## orthorhombic Bi₂Al₄O₉ (Pbam, #55), In_Al defect (6-fold site), 1-in-8 replacement
DFT-LDA results
remark: doubtful: it includes the strain energy of another functional's geometry
substitutional energy: 4.75 eV

## hexagonal Mg₃N₂ (magnesium nitride) (P6₃/mmc, #194), (101̄0)-oriented surface, 9.0 Å slab
HSE06 hybrid DFT results
specific surface energy: 1.37 J/m^2